First-principles data

Q: What does ωB97X-D3(BJ) give for the first-order saddle point for formation of WF$_{5}$ and HF from WF$_{6}$ and atomic H via gas-phase abstraction (via the spin-doublet route)?
A: The abs(ν$_{imag}$) is 2116 cm^-1, the additional inter-reactant W–H bond distance is 2.82 angstrom, the Mayer bond index of the additional W–H bond joining the two reactants is 0.26, the Hirshfeld partial charge summed over the first reactant's atoms is -0.10 e and the excess of spin-up over spin-down electrons on the first reactant's atoms is 0.45.

Q: What does ωB97X-D3(BJ) give for the transition state of the gas-phase reaction Ru(C2H5)Cp(CO) + Si(OH)(NH2)3 → RuH(OSi(NH2)3)(C2H5)Cp(CO) (singlet path; second reactant: a molecular model of a silanol on nitride; surface modeled: silicon nitride)?
A: The abs(ν$_{imag}$) is 1063 cm^-1 and the Hirshfeld partial charge summed over the first reactant's atoms is 0.22 e.

Task: estimate the ωB97X-D3(BJ) result for the TS for the abstraction AlH(CH$_{3}$)$_{2}$ + NH$_{2}$ → AlH(CH$_{2}$)(CH$_{3}$) + NH$_{3}$ in the gas phase (via the spin-doublet route).
Answer: abs(ν$_{imag}$) 1430 cm^-1, additional inter-reactant Al–N bond distance 1.92 angstrom, Mayer bond index of the additional Al–N bond joining the two reactants 0.72, Hirshfeld partial charge summed over the first reactant's atoms 0.07 e and excess of spin-up over spin-down electrons on the first reactant's atoms 0.91

Task: estimate the ωB97X-D3(BJ) result for the gas-phase protonolysis TS for Ga(C$_{2}$H$_{5}$)$_{3}$ + HCl → Ga(C$_{2}$H$_{5}$)$_{2}$Cl + C$_{2}$H$_{6}$ (on the singlet potential energy surface).
Answer: abs(ν$_{imag}$) 819 cm^-1 and Hirshfeld partial charge summed over the first reactant's atoms 0.06 e

Q: What does ωB97X-D3(BJ) give for the TS for the abstraction Al(CH$_{3}$)$_{2}$Cl + CH$_{3}$ → Al(CH$_{2}$)(CH$_{3}$)Cl + CH$_{4}$ in the gas phase (via the spin-doublet route)?
A: The abs(ν$_{imag}$) is 1705 cm^-1, the Hirshfeld partial charge summed over the first reactant's atoms is -0.01 e and the excess of spin-up over spin-down electrons on the first reactant's atoms is 0.47.

Q: What does ωB97X-D3(BJ) give for the transition state of the gas-phase ligand exchange Ga(CH3)3 + SiH3N(CH3)2 → Ga(N(CH3)2)(CH3)2 + SiH3CH3 (singlet path)?
A: The abs(ν$_{imag}$) is 312 cm^-1, the additional inter-reactant Ga–Si bond distance is 2.86 angstrom, the Mayer bond index of the additional Ga–Si bond joining the two reactants is 0.13 and the Hirshfeld partial charge summed over the first reactant's atoms is 0.05 e.

Q: What does ωB97X-D3(BJ) give for the saddle point on the gas-phase reaction path from Si(OCH$_{3}$)$_{3}$(CH$_{2}$CH$_{2}$CH$_{3}$) + Si(OH)(NH$_{2}$)$_{3}$ to Si(NH$_{2}$)$_{3}$(OSi(OCH$_{3}$)$_{2}$(CH$_{2}$CH$_{2}$CH$_{3}$)) + CH$_{3}$OH (singlet path; second reactant: a molecular model of a silanol on nitride; surface modeled: silicon nitride)?
A: The abs(ν$_{imag}$) is 813 cm^-1 and the Hirshfeld partial charge summed over the first reactant's atoms is 0.04 e.

Task: estimate the ωB97X-D3(BJ) result for the HfF$_{4}$ + SiH$_{2}$Cl$_{2}$ → HfClF$_{3}$ + SiH$_{2}$ClF ligand-exchange transition state in the gas phase (on the singlet potential energy surface).
Answer: abs(ν$_{imag}$) 163 cm^-1 and Hirshfeld partial charge summed over the first reactant's atoms -0.04 e